Simulation summary

Within MACE-MPA-0 (machine-learned potential), LuWO4 [P2/c] (+1.6% biaxial strain in the (010) plane) is found to have an energy difference ΔE with respect to the unstrained lattice of 4.932 meV per atom and a half-trace of the in-plane stress tensor (compression negative) of 4.106 GPa.
Within DFT (PBEsol), titanite-type CaGe₂O₅ [C2/c, #15] (biaxially strained by +2% in the (001) plane) is found to have an energy difference ΔE with respect to the unstrained lattice of 6.746 meV per atom and a half-trace of the in-plane stress tensor (compression negative) of 4.582 GPa.
YSc₂GaN₄ [Cmmm, #65] (biaxially strained by -2.4% in the (001) plane) was studied in DFT (PBEsol), where its energy difference ΔE with respect to the unstrained lattice equals 17.50 meV per atom and its half-trace of the in-plane stress tensor (compression negative) equals -10.14 GPa.
zirconium trisulfide (ZrS₃) [P2₁/m, #11] (uniaxially strained by +2% along [100], zero transverse strain) was studied in r2SCAN+D3(BJ), where its energy difference ΔE with respect to the unstrained lattice equals 2.678 meV per atom and its applied uniaxial stress (σ > 0 for tension) equals 1.976 GPa.
NaLi₃B₂F₁₀ [C2/m, #12] (biaxially strained by +0.5% in the (001) plane) was studied in PET-OMat-S (machine-learned potential), where its energy difference ΔE with respect to the unstrained lattice equals 0.155 meV per atom and its half-trace of the in-plane stress tensor (compression negative) equals 0.423 GPa.
TiO2(B) [C2/m] (+0.75% shear strain between [001] and [010]) was studied in DFT (PBEsol), where its energy difference ΔE with respect to the unstrained lattice equals 0.122 meV per atom and its shear stress equals 0.441 GPa.
Mg₂ZnO₃ [I4/mmm, #139] (-2.4% strain applied along the [110] axis) was studied in rigid-ion Morse (force field), where its energy difference ΔE with respect to the unstrained lattice equals 4.591 meV per atom and its applied uniaxial stress (σ > 0 for tension) equals -6.844 GPa.
SrMgS₂O₈ [R3̄, #148] (biaxially strained by -1.5% in the (0001) plane) was studied in MACE-MPA-0 (machine-learned potential), where its energy difference ΔE with respect to the unstrained lattice equals 2.456 meV per atom and its half-trace of the in-plane stress tensor (compression negative) equals -2.181 GPa.
Within DFT (PBEsol), perovskite lanthanum lutetium oxide (+2% biaxial (001) strain at constant perpendicular cell length) is found to have an energy difference ΔE with respect to the unstrained lattice of 11.73 meV per atom and a half-trace of the in-plane stress tensor (compression negative) of 6.253 GPa.
Within AM05, aluminum nitride (AlN) [F4̄3m, #216] (shear strain of +3.38% between the [110] and [001] directions) is found to have an energy difference ΔE with respect to the unstrained lattice of 6.753 meV per atom and a shear stress of 6.096 GPa.
Within MACE-MPA-0+D3(BJ) (machine-learned potential), thortveitite-type Sc2Ge2O7 [C2/m] (-1.5% biaxial strain in the (100) plane) is found to have an energy difference ΔE with respect to the unstrained lattice of 3.507 meV per atom and a half-trace of the in-plane stress tensor (compression negative) of -2.966 GPa.
zinc-blende aluminum antimonide (biaxially strained by -1.5% in the (110) plane) was studied in PET-OMAD-S (machine-learned potential), where its energy difference ΔE with respect to the unstrained lattice equals 4.301 meV per atom and its half-trace of the in-plane stress tensor (compression negative) equals -1.594 GPa.
Within DFT (PBEsol), SrMgSe2 [R-3m] (+0.5% biaxial strain in the (0001) plane) is found to have an energy difference ΔE with respect to the unstrained lattice of 0.346 meV per atom and a half-trace of the in-plane stress tensor (compression negative) of 0.483 GPa.
Ba2GeSe4 [Ama2] (-2.4% biaxial strain in the (001) plane, other dimensions held) was studied in DFT (r2SCAN), where its energy difference ΔE with respect to the unstrained lattice equals 7.258 meV per atom and its half-trace of the in-plane stress tensor (compression negative) equals -1.563 GPa.
Within WC, Si2CSn [Fmm2] (+3% biaxial strain in the (010) plane) is found to have an energy difference ΔE with respect to the unstrained lattice of 20.00 meV per atom and a half-trace of the in-plane stress tensor (compression negative) of 5.692 GPa.
Ga₄In₂PSb₅ [P3m1, #156] (biaxially strained by +2.4% in the (112̄0) plane) was studied in DFT (r2SCAN), where its energy difference ΔE with respect to the unstrained lattice equals 10.88 meV per atom and its half-trace of the in-plane stress tensor (compression negative) equals 2.440 GPa.
Within PET-OMat-S (machine-learned potential), MgZn₂O₃ [I4̄m2, #119] (biaxially strained by -2% in the (001) plane) is found to have an energy difference ΔE with respect to the unstrained lattice of 3.613 meV per atom and a half-trace of the in-plane stress tensor (compression negative) of -2.393 GPa.
Within DFT (PBEsol), RbTlIn2Cl4 [P2/m] (+3.6% biaxial strain in the (010) plane) is found to have an energy difference ΔE with respect to the unstrained lattice of 6.867 meV per atom and a half-trace of the in-plane stress tensor (compression negative) of 0.918 GPa.
InGaPAs [P3m1, #156] (biaxially strained by -0.8% in the (101̄0) plane) was studied in GFN1-xTB (tight binding), where its energy difference ΔE with respect to the unstrained lattice equals 1.185 meV per atom and its half-trace of the in-plane stress tensor (compression negative) equals -0.972 GPa.
AgInGeSe₄ [I4̄, #82] (+1% strain applied along the [001] axis) was studied in DFT (PBEsol), where its energy difference ΔE with respect to the unstrained lattice equals 0.241 meV per atom and its applied uniaxial stress (σ > 0 for tension) equals 0.307 GPa.
Within rev-vdW-DF2, LiSi₂P₃ [Imm2, #44] (shear strain of +0.75% between the [001] and [100] directions) is found to have an energy difference ΔE with respect to the unstrained lattice of 0.150 meV per atom and a shear stress of 0.333 GPa.
Within DFT-LDA, Cu2O [Pn-3m] (+3% shear strain between [110] and [001]) is found to have an energy difference ΔE with respect to the unstrained lattice of -0.202 meV per atom and a shear stress of -0.155 GPa.
AuBiS₂ [R3̄m, #166] (biaxially strained by +1.5% in the (0001) plane) was studied in DFT-LDA, where its energy difference ΔE with respect to the unstrained lattice equals 1.539 meV per atom and its half-trace of the in-plane stress tensor (compression negative) equals 0.648 GPa.
Ru₂Ga₃ [I4/mmm, #139] (uniaxially strained by +1.5% along [100], zero transverse strain) was studied in MACE-MPA-0 (machine-learned potential), where its energy difference ΔE with respect to the unstrained lattice equals 2.570 meV per atom and its applied uniaxial stress (σ > 0 for tension) equals 3.768 GPa.